Computed values

Calculations on B solute at the bcc Mo Σ3 (110) twist boundary (at interstitial sites, 2.37 atoms nm⁻² of solute) with DFT-r2SCAN yield a closest B-Mo approach of 2.07 Å, a net Bader charge of the B solute atom of -1.12 e and an expansion normal to the boundary relative to the clean boundary of 0.15 Å.